cubic cobalt platinum silicide CoPtSi [No. 216], on the lattice of IrPtSi by PBEsol (remark: without LO-TO splitting) => top zone-centre optical mode 323 cm-1
tetragonal Al3P2As [No. 119] by GFN1-xTB (tight binding) => arithmetic mean of the Voigt and Reuss shear moduli 34.81 GPa, isotropic Young's modulus in the Voigt–Reuss–Hill (VRH) scheme 89.41 GPa, C11 123.9 GPa, C12 29.94 GPa, C13 53.88 GPa, C33 98.94 GPa
orthorhombic intermetallic W3Ta [No. 25] by EAM (force field) => lowest optical phonon frequency at Γ (imaginary shown as negative) 98.72 cm-1
CuBO2 [I-42d] by HISS => computed bandgap 3.99 eV
TiPTe [Immm] by HISS+SOC => computed bandgap 0.00 eV
rhombohedral ZrSHCl [No. 160], -2.4% uniaxial strain along [1-100] by PET-OMat-S+D3(BJ) (machine-learned potential) (remark: without LO-TO splitting) => top zone-centre optical mode 1432 cm-1
CeFe2Si2 [I4/mmm] by r2SCAN => average volume per atom 15.1 Å^3/atom
cubic perovskite BaSiO3 [Pm-3m] by LDA => Voigt-Reuss-Hill Poisson ratio ν_VRH 0.224, longitudinal sound velocity v_l (polycrystalline) 7.825 km/s, polycrystalline transverse sound velocity 4.668 km/s, θ_D^el 702.8 K